Calculations on Cr6SnPb [Pm-3] with MACE-MPA-0 (machine-learned potential) yield a mean atomic volume of 14.3 Å3/atom.
With PBEsol+DMFT, we obtain for NiAu2 [I4/mmm] a calculated Eg of 0.00 eV.
Calculations on CuY2PSe2 [I-4m2] with WC (remark: doubtful: it includes the strain energy of another functional's geometry) yield a formation energy of -1.01 eV/atom.
Calculations on V10Ru [C2/m] with PBEsol yield a D(E) averaged from about 0.4 eV below to about 0.4 eV above EF of 1.272 states/eV per atom.
With PET-MAD-S 1.6 (machine-learned potential), we obtain for cesium tetrathioarsenate [I-43m] a mean atomic volume of 36.8 Å3/atom.
With PBEsol+D3(BJ), we obtain for P2Se3 [P-3m1] a mean atomic volume of 19.9 Å3/atom.
With PBEsol, we obtain for La4PtNi2Pd [Pmm2] a formation energy of -0.60 eV/atom.
With r2SCAN, we obtain for KHgCl3 [Pm-3m] a density of 3.929 g/cm3, an avg. NN distance rNN of 2.853 Å, a unit cell dimension a of 5.269 Å and an average distance from the Cl site to its 2 nearest neighbors of 2.634 Å.
Calculations on Pd4PtNi5 [C2/m] with PBEsol yield a mean atomic volume of 12.7 Å3/atom.
With PBEsol, we obtain for Hf2ZrSnO8 [I-42m] (remark: doubtful: the cell is unstable against strain in DFT) an elastic stiffness c11 of 444.8 GPa, an elastic stiffness c12 of 143.1 GPa, an elastic stiffness c13 of 88.13 GPa, an elastic stiffness c33 of 317.6 GPa and an elastic stiffness c44 of 28.67 GPa.
Calculations on Mg4CdBeS6 [P2/m] with MACE-MPA-0 (machine-learned potential) yield a bulk modulus of 35 GPa.
With PBEsol, we obtain for CuCo3Al2 [P4/mmm] a density of 7.328 g/cm3, an avg. NN distance rNN of 2.430 Å, a unit cell dimension a of 2.825 Å, a lattice constant c of 8.359 Å and an average distance from the Cu site to its 8 nearest neighbors of 2.425 Å.
Calculations on RhB [P63/mmc] with LDA yield a mean atomic volume of 9.8 Å3/atom.
With r2SCAN+D3(BJ), we obtain for Cs2AuSb [Cmcm] a calculated lowest direct band-gap energy E_dir of 1.516 eV.
Calculations on ScPd8 [I4/mmm] with r2SCAN yield a density of 10.84 g/cm3, an avg. NN distance rNN of 2.778 Å, a unit cell dimension a of 8.362 Å, a lattice constant c of 3.927 Å and an average distance from the Sc site to its 12 nearest neighbors of 2.782 Å.
Calculations on C4H5N3O5 [P-1] (at p = 2 GPa) with HSE06+D3(BJ) (remark: doubtful) yield a hole conductivity effective mass (directional harmonic mean) of 2.753 m₀.
With PBEsol+DMFT, we obtain for MnPdSeS3 [Cm] a largest paramagnetic-state d-shell local moment at long times of 3.155 Bohr magnetons and a maximum instantaneous local moment of a d shell of 3.401 Bohr magnetons.
With rVV10, we obtain for Pb2BeCd3Se6 [P3m1] (remark: doubtful: it includes the strain energy of another functional's geometry) a formation energy of -0.41 eV/atom.
Calculations on Sc6IrCo5 [Cmmm] (+4.5% uniaxial strain along [001]) with HSE12s yield a net magnetic moment μ of 0.17 Bohr magnetons per atom.
With MS-PBEl, we obtain for CuAu-I-type PtMn (biaxial ε∥ = +1%, (100) plane) a net magnetic moment μ of 0.00 Bohr magnetons per atom.
With AM05+SOC, we obtain for Sc3Hf2TaCo6 [Cmmm] a D(E) averaged from about 0.4 eV below to about 0.4 eV above EF of 0.874 states/eV per atom, a maximum local spin moment of 0.624 Bohr magnetons and a largest orbital moment magnitude on any atom of 0.048 Bohr magnetons.
Calculations on Fe2Co2Sn [R-3m] with HSE06 yield a net magnetic moment μ of 1.88 Bohr magnetons per atom.
With PBEsol, we obtain for Ti3MoPd2 [P-3m1] (at p = 8 GPa) a D(E) averaged from about 0.4 eV below to about 0.4 eV above EF of 0.961 states/eV per atom.
With LDA+U, we obtain for NaPuCO5 [P63/mmc] (biaxial ε∥ = +2.4%, (11-20) plane) a maximum local spin moment of 2.387 Bohr magnetons.
Calculations on PdFeOTe [Pmmn] (up-up-down-down spin configuration) with r2SCAN yield a net magnetic moment μ of 0.00 Bohr magnetons per atom.
Calculations on ordered AlTa0.5Nb0.5O4 [P-1] with MACE-MPA-0 (machine-learned potential) yield a formation energy of -3.00 eV/atom.
With PBEsol, we obtain for Na2CdSnCl6 [R3] a mean atomic volume of 25.7 Å3/atom.
With r2SCAN, we obtain for CuWS4 [P2/c] (at 2 GPa) a D(E) averaged from about 0.4 eV below to about 0.4 eV above EF of 0.469 states/eV per atom.
With r2SCAN, we obtain for ordered Mg0.6Cd0.2Hg0.2Se0.2Te0.8 [Cm] a G_Hill of 13.96 GPa, a Young's modulus (Voigt–Reuss–Hill average) of 37.49 GPa, a Hill-averaged Poisson ratio of 0.343, a polycrystalline P-wave velocity of 3.447 km s⁻¹ and a vt (polycrystal) of 1.686 km s⁻¹.
Calculations on Lu2MoO6 [I-42m] with HSE06 yield a formation energy of -2.97 eV/atom.
With LDA, we obtain for CsRbSn2O3 [R-3m] an elastic stiffness c13 of 8.13 GPa, an elastic stiffness c33 of 57.34 GPa, an elastic stiffness c44 of 17.41 GPa, a Hill-averaged Poisson ratio of 0.214, a polycrystalline P-wave velocity of 3.557 km s⁻¹ and a vt (polycrystal) of 2.147 km s⁻¹.
Calculations on AgNiIn2 [P3m1] (at p = 8 GPa) with PET-OMAD-S (machine-learned potential) yield a mean atomic volume of 17.1 Å3/atom.